Computed values

| Formula | Space group | Case | Theory | Remark | Result |
|---|---|---|---|---|---|
| α-cristobalite SiO2(101) with 4.9 Q³ silanols/nm² | - | Hf atom (in a molecule with no bond to the surface; bonded to 2 Cl and 10 C) of intact adsorbed HfCp2Cl2, at a coverage of 0.61/nm² | HSE06 ΔSCF on r²SCAN+rVV10 geometries | its lab check passed, but had no case like this; its calibration, in a metal, may not carry over; less sure for a transition metal in a compound | Hf 4f7/2 binding energy (referenced to the vacuum level of the adsorbate-free surface, calibrated to one measured line) 22.15 eV |
| amorphous mixed oxide of indium, gallium and zinc in the atomic proportions 4:1:1 | - | O atom (bonded to 3 In and 1 Zn; 2.87 Å from the defect) at an O vacancy holding one H (charge +1; as H on metal; the missing O was bonded to 4 In; nearest metals In at 2.1 Å, In at 2.2 Å, In at 2.3 Å, In at 2.8 Å and In at 3.8 Å) | LAK on r²SCAN geometries | such values missed their lab check; a learned potential made the glass | ¹⁷O QCC (C_Q) 2.73 MHz |
| theta-Al2O3 | C2/m | Hf on Al's site next to a vacancy of Al, in its lowest form at each charge | hybrid DFT (HSE06) | not checked against measurements | trace of the relaxation volume tensor for q = -1, EF at the VBM 7.9 Å^3; defect relaxation volume in charge state -1 at EF = E_CBM 0.6 Å^3 |
| gaseous SbCl2(NCO) | - | name: dichloro(isocyanato)antimony | G0W0@ωB97X-D3(BJ)//ωB97X-D3(BJ) | not checked against measurements | vertical ionization energy from occupied level 2 (counted from the HOMO, degenerate levels as one) 11.4 eV; vertical ionization energy from occupied level 3 (counted from the HOMO, degenerate levels as one) 11.6 eV; vertical ionization energy from occupied level 4 (counted from the HOMO, degenerate levels as one) 11.9 eV; vertical ionization energy from occupied level 5 (counted from the HOMO, degenerate levels as one) 12.3 eV; vertical ionization energy from occupied level 6 (counted from the HOMO, degenerate levels as one) 12.7 eV; vertical ionization energy from occupied level 7 (counted from the HOMO, degenerate levels as one) 13.2 eV |
| WCl5(g) + 5/3 NH3(g) → W(s) + 5/6 N2(g) + 5 HCl(g) | - | - | RPBE//rev-vdW-DF2 | this method missed its lab check, putting depositions too far uphill | ΔE_rxn (electronic) 1.88 eV; free energy change of the reaction at 200 °C, 1 bar of each gas -0.55 eV; free energy change of the reaction at 300 °C, 1 bar of each gas -0.94 eV; free energy change of the reaction at 400 °C, 1 bar of each gas -1.35 eV |
| β-Ga2O3 | C2/m | Ca on Ga's site next to interstitial H, on the Ga site with 6 O neighbours at a mean 2.00 Å, net spin 1 μB at charge +1 and 0 μB at charge 0 | DFT (r2SCAN) | one charge would lose its carrier to a band; such values missed their lab check | 1D effective phonon energy ħΩ, charge +1, +1/0 CCD 26 meV; relaxation energy in charge state 0, from the equilibrium geometry of charge state +1 0.40 eV; Huang–Rhys factor in charge state 0, starting from the geometry of charge state +1 6.6; 1D effective phonon energy ħΩ, charge 0, +1/0 CCD 37 meV; PL band width W(0 K) for electron capture by the +1 state 0.40 eV |
| otherwise bare GaAs(110) | - | reaction SiH3* → SiH2* + H* (decomposition of an adsorbed fragment; the group's H moves to a surface Ga atom that is two bonds from its site, and its Si atom bonds to a surface As atom that is three or more bonds from its site) at two bonded surface atoms (Ga-SiH3 and As-H), 1.35 nm² slab cell | transition-state theory on ωB97M-V//r²SCAN+rVV10 | r2SCAN+rVV10 missed its lab check on barriers | log10 of the rate coefficient for crossing the barrier, in s⁻¹, at 400 °C 2.2; log10 of the rate coefficient for crossing the barrier, in s⁻¹, at 550 °C 4.0; log10 of the rate coefficient for crossing the barrier, in s⁻¹, at 700 °C 5.2 |
| a free-standing (111) film of 10 cation layers cut from polar orthorhombic (Pca21) HfO2 | - | polar axis c, bare | one-shot HSE06 on r²SCAN+rVV10 orbitals and geometries | not checked against measurements; the k-mesh can miss a band edge | ionization energy at the positive polar face 3.33 eV; ionisation potential at the negatively polarised face 7.99 eV; electron affinity χ of the positively poled surface 1.77 eV; electron affinity E_vac − EC on the side with negative bound polarization charge 6.43 eV; calculated band gap Eg (counting any surface states) 1.56 eV |
| SiC | F-43m | Si vacancy at the C core of the Lomer edge dislocation, Burgers vector 1/2⟨110⟩, line along ⟨110⟩, glide plane (001), core structure: 5/7 ring, one defect per 12.3 Å of line | DFT (r2SCAN) | not checked against measurements; the crystal between the cell's cores is strongly sheared; a neighbour fills the vacancy at the core or in the bulk | +1/0 charge-state transition energy at the dislocation core, referenced to the bulk valence band edge 1.00 eV; Fermi level above the bulk VBM at which the defect in the bulk changes between charge states +2 and +1 1.03 eV; Fermi level above the bulk VBM at which the defect in the bulk changes between charge states +1 and -1 1.50 eV |
| bare bixbyite In2O3(111) | - | F atom (bonded to 3 In of the surface) of reacted F2 (split into 2 × F (on In)), coverage 0.56 per nm² | HSE06 ΔSCF on r²SCAN+rVV10 geometries | not checked against measurements; other products may be lower | F 1s core-level shift (CLS) from F bonded to F in the free F2 molecule -6.29 eV |
| ZnGaInO4 | #10 | W atom occupying a Ga lattice site (W_Ga), Ga and Zn ordered in rows, charge +1, spin 1, about Cs symmetry, nucleus: In with 6 O at 2.14 to 2.23 Å, 3.69 Å from the atom with the most spin, mean of 2 alike | DD-PBE0 on HSE06 geometries | - | quadrupolar coupling constant CQ of ¹¹⁵In 153 MHz; net unpaired spin inside the atomic Voronoi polyhedron 0.007 electrons |
| HCOO adsorbed on a Ru(10-15) slab already carrying 1.2 chd per nm² | - | 1.69 nm² cell, chd: 1,3-cyclohexadiene | rev-vdW-DF2 | - | shortest adsorbate-to-substrate O–Ru bond distance 2.09 Å; d_O–C of the adsorbed species 1.27 Å; d_C–H of the adsorbed species 1.11 Å |